Calculated properties

| Crystal | Functional | Remark | Base-10 logarithm of the forward reaction rate constant in s⁻¹ at 200 °C | Base-10 logarithm of the forward reaction rate constant in s⁻¹ at 300 °C | Base-10 logarithm of the forward reaction rate constant in s⁻¹ at 400 °C | 300 °C reverse rate constant per site at unit coverages, log10(k/s⁻¹) |
|---|---|---|---|---|---|---|
| decomposition of surface-bound SiHCl2 to surface-bound SiCl2 and hydrogen adatom on Ru(0001) | harmonic transition-state theory on rev-vdW-DF2 | this method missed its lab check on barriers | 13.0 | 13.1 | 13.1 | 11.8 |